[DFT (r2SCAN)] ScY3C2S2 (space group P3m1): theoretical min. direct gap = 0.61 eV
[DFT (r2SCAN)] La2NiRh3Ge4 (space group P-4m2): lanthanum electric field gradient (V_zz) = 4.89 ×10²¹ V/m², asymmetry parameter of the electric field gradient at La = 0.29, La quadrupolar coupling constant C_Q (absolute value) = 24.4 MHz, highest ν_NQR(La) = 5.18 MHz, nickel electric field gradient (V_zz) = -3.25 ×10²¹ V/m², asymmetry parameter of the electric field gradient at Ni = 0.00
[r²SCAN+U] SnCrF4 (space group C2/c): electron m* at 16° relative to the a axis = 0.65 m₀, electron effective mass at 16° from the normal to the ab plane = 0.74 m₀, effective electron mass in the b direction = 0.88 m₀
[DFT (r2SCAN)] NbCoIrGa (space group I-4m2): resistivity × MFP, worst axis = 70.6 ×10⁻¹⁶ Ω m²
[r²SCAN+U] VRaLiF6 (space group C2): hole effective mass at 12° from [10−1] = 28 m₀
[DFT (r2SCAN)] CsH3P2O6 (space group P-1): ∂E_g/∂p = 173 meV/GPa, theoretical volume deformation potential of the band gap a_V = -3.40 eV, theoretical hydrostatic deformation potential of the lowest direct gap (dE/d ln V) = -3.62 eV, hydrostatic bulk modulus = 19.6 GPa
[DFT (r2SCAN)] CaY5 (space group P-62m): mean atomic volume = 34 A^3/atom
[r²SCAN+rVV10] PdRhSr6 (space group Amm2): elastic modulus c44 = 13.9 GPa, elastic modulus c55 = 8.6 GPa, elastic modulus c66 = 14.6 GPa
[DFT (r2SCAN)] OsPaBa2O8 (space group P-1): average on-site plus induced spin moment μ_s per Os = 1 μB
[DFT (r2SCAN)] Ni2LaSr (space group Amm2): ε″ (interband, 0.5 eV) = 61, ε″ (interband, 0.75 eV) = 35, ε″ (interband, 1 eV) = 27, ε″ (interband, 1.25 eV) = 23, ε″ (interband, 1.5 eV) = 20, ε″ (interband, 2 eV) = 17
[r²SCAN+U] CrTi3Sn2P6O24 (space group R3): electron occupation of the 5p subshell per tin atom = 0.9, occupied Sn 5p band centre relative to the VBM = -5.58 eV, electron occupation of the 3p subshell per phosphorus atom = 1.0, occupied P 3p band centre relative to the VBM = -7.86 eV, electron occupation of the 2p subshell per oxygen atom = 5.0, occupied O 2p band centre relative to the VBM = -5.66 eV
[hybrid DFT (HSE06)] CrBa2O5 (space group C2/m): theoretical min. direct gap = 2.38 eV, theoretical band gap with SOC = 2.35 eV